{"formula": "TiAl3-type Ni3Ta", "xc": "PBEsol+SOC", "ħΩ_p [eV]": 4.3, "root mean square electron velocity on the Fermi surface [×10⁶ m/s]": 0.46, "ω_log [meV]": 20, "λ-weighted rms phonon frequency √⟨ω²⟩ [meV]": 22, "λ⟨ω²⟩ [meV²]": 79, "phonon energy ħω where cumulative λ(ω) reaches λ/2 [meV]": 22}
{"formula": "tetragonal AlC4Ti8", "sg": "I4/m, tetragonal", "xc": "r²SCAN", "ħΩ_p [eV]": 2.7, "root mean square electron velocity on the Fermi surface [×10⁶ m/s]": 0.25, "N_↑(EF) + N_↓(EF) [per eV per atom]": 0.59, "electron-phonon coupling strength": 0.36, "transport EPC parameter": 0.38, "phonon energy ħω where cumulative λtr(ω) reaches λtr/2 [meV]": 31}
{"formula": "BaZnIn2Sn", "sg": "I4mm", "xc": "r²SCAN", "ħΩ_p [eV]": 3.4, "root mean square electron velocity on the Fermi surface [×10⁶ m/s]": 0.76, "N_↑(EF) + N_↓(EF) [per eV per atom]": 0.21, "electron-phonon coupling strength": 0.30, "transport EPC parameter": 0.31, "phonon energy ħω where cumulative λtr(ω) reaches λtr/2 [meV]": 8.7}
{"formula": "monoclinic La5Ru2", "sg": "C2/c, monoclinic", "xc": "r²SCAN", "ħΩ_p [eV]": 2.0, "root mean square electron velocity on the Fermi surface [×10⁶ m/s]": 0.22, "N_↑(EF) + N_↓(EF) [per eV per atom]": 0.91, "electron-phonon coupling strength": 0.87, "transport EPC parameter": 0.88, "phonon energy ħω where cumulative λtr(ω) reaches λtr/2 [meV]": 7.4}
{"formula": "orthorhombic InRhRuSc", "sg": "Pmmm, orthorhombic", "xc": "r²SCAN", "ħΩ_p [eV]": 4.7, "root mean square electron velocity on the Fermi surface [×10⁶ m/s]": 0.55, "N_↑(EF) + N_↓(EF) [per eV per atom]": 0.44, "electron-phonon coupling strength": 0.16, "transport EPC parameter": 0.17, "phonon energy ħω where cumulative λtr(ω) reaches λtr/2 [meV]": 16}
{"formula": "tetragonal Al8Cu4Y", "sg": "I4/mmm, tetragonal", "xc": "r²SCAN", "ħΩ_p [eV]": 4.5, "root mean square electron velocity on the Fermi surface [×10⁶ m/s]": 0.69, "N_↑(EF) + N_↓(EF) [per eV per atom]": 0.25, "electron-phonon coupling strength": 0.25, "transport EPC parameter": 0.25, "phonon energy ħω where cumulative λtr(ω) reaches λtr/2 [meV]": 22}
{"formula": "tetragonal AsSiTa", "sg": "P4/nmm, tetragonal", "xc": "r²SCAN", "ħΩ_p [eV]": 2.8, "root mean square electron velocity on the Fermi surface [×10⁶ m/s]": 0.45, "ω_log [meV]": 19, "λ-weighted rms phonon frequency √⟨ω²⟩ [meV]": 24, "λ⟨ω²⟩ [meV²]": 170, "phonon energy ħω where cumulative λ(ω) reaches λ/2 [meV]": 20}
{"formula": "eta-AuSn4", "sg": "Ccce, orthorhombic", "xc": "r²SCAN", "ħΩ_p [eV]": 5.5, "root mean square electron velocity on the Fermi surface [×10⁶ m/s]": 0.82, "ω_log [meV]": 6.9, "λ-weighted rms phonon frequency √⟨ω²⟩ [meV]": 9.0, "λ⟨ω²⟩ [meV²]": 69, "phonon energy ħω where cumulative λ(ω) reaches λ/2 [meV]": 6.6}
{"formula": "B2 ScIr", "sg": "Pm-3m", "xc": "r²SCAN", "ħΩ_p [eV]": 3.5, "root mean square electron velocity on the Fermi surface [×10⁶ m/s]": 0.69, "ω_log [meV]": 14, "λ-weighted rms phonon frequency √⟨ω²⟩ [meV]": 24, "λ⟨ω²⟩ [meV²]": 21, "phonon energy ħω where cumulative λ(ω) reaches λ/2 [meV]": 15}
{"formula": "rhombohedral ordered ScSe0.2S0.8", "sg": "R-3m, rhombohedral", "xc": "r²SCAN", "ħω_p,a [eV]": 5.3, "plasma energy along the c axis [eV]": 4.0}
{"formula": "CaPtSi3", "sg": "I4mm", "xc": "PBEsol+SOC", "ħω_p,a [eV]": 4.6, "plasma energy along the c axis [eV]": 4.1}
{"formula": "Ca2VIr3", "sg": "P63/mmc", "xc": "r²SCAN", "ħΩ_p [eV]": 3.8, "root mean square electron velocity on the Fermi surface [×10⁶ m/s]": 0.39, "ω_log [meV]": 15, "λ-weighted rms phonon frequency √⟨ω²⟩ [meV]": 17, "λ⟨ω²⟩ [meV²]": 140, "phonon energy ħω where cumulative λ(ω) reaches λ/2 [meV]": 14}
{"formula": "hexagonal MnScSi", "sg": "P-62m, hexagonal", "xc": "GGA-PBEsol", "spin-resolved plasma frequency ωp (each spin) [eV]": 1.3, "DOS at EF per spin channel [per eV per atom]": 0.37, "spin-resolved e–ph coupling parameter, either spin": 0.43, "transport EPC parameter in each spin channel": 0.44}
{"formula": "tetragonal Pd6SbSc", "sg": "P4/mmm, tetragonal", "xc": "PBEsol+SOC", "ħΩ_p [eV]": 3.0, "root mean square electron velocity on the Fermi surface [×10⁶ m/s]": 0.45, "ω_log [meV]": 11, "λ-weighted rms phonon frequency √⟨ω²⟩ [meV]": 14, "λ⟨ω²⟩ [meV²]": 42, "phonon energy ħω where cumulative λ(ω) reaches λ/2 [meV]": 12}
{"formula": "hexagonal InPtTb", "sg": "P-62m, hexagonal", "xc": "r²SCAN", "ħΩ_p [eV]": 3.8, "root mean square electron velocity on the Fermi surface [×10⁶ m/s]": 0.37, "ω_log [meV]": 10, "λ-weighted rms phonon frequency √⟨ω²⟩ [meV]": 12, "λ⟨ω²⟩ [meV²]": 100, "phonon energy ħω where cumulative λ(ω) reaches λ/2 [meV]": 11}
{"formula": "hexagonal CuGeSc", "sg": "P-62m, hexagonal", "xc": "r²SCAN", "ħω_p,a [eV]": 1.5, "plasma energy along the c axis [eV]": 2.4}